Computed values

reaction AlH(CH3)2* → Al(CH3)2* + H* on Al-terminated θ-CuAl2(001) precovered with 15.7 Al per nm², in-plane cell area 1.46 nm² by harmonic transition-state theory on RPBE//rev-vdW-DF2 (remark: the surface itself rearranges) → log10 of the forward rate constant in s⁻¹ (200 °C) 11.0, log10 of the forward rate constant in s⁻¹ (300 °C) 11.4, log10 of the forward rate constant in s⁻¹ (400 °C) 11.6, log10 of the backward rate constant in s⁻¹ (300 °C, per site at unit coverages) 10.8, log10 of the reaction probability per collision from the gas (300 °C) -0.4